Calculated properties

CH3C* on Ir(100), supercell area of 1.19 nm² | rev-vdW-DF2 (remark: a forced packing, past saturation) | mean formation energy per adsorbate (10.9 per nm², against CH4(g) and H2(g)): 1.59 eV